First-principles data

| formula | symmetry | case | functional | distance from Zn to its farthest first-shell neighbor [Å] | out-of-plane strain ε$_⊥$ for the (001) orientation [%] |
|---|---|---|---|---|---|
| Zn3Se2Te | Imm2 | -3% biaxial strain in the (001) plane | r2SCAN | 2.612 | 3.369 |